When PTaC₂(11-20) (R3m, #160) (15.2 Å film) is calculated with PBEsol (remark: doubtful: the cells may differ in a second way, such as a distortion that only some of them made, so their differences needn't come from the stated change), the N(E) within ~0.2 eV of EF is 0.482 states/eV per atom. We ran PBEsol on the (101) surface of Bi2O2Se (I4/mmm) (7.4 Å film) and found that its theoretical minimum vertical band gap is 1.797 eV. When Fe substituting for Ni in NiSi2 (Fm-3m) (1 in 16) is calculated with PBEsol, the length of lattice vector a is 5.377 Å, the mean distance between the dopant and its 8 nearest neighbours is 2.300 Å and the relative variation of the volume per atom is -0.521 %. We ran PBEsol on the (0 1 0) facet of alumotantite (AlTaO₄) (11.3 Å film) and found that its ionization potential (IP) is 7.1 eV.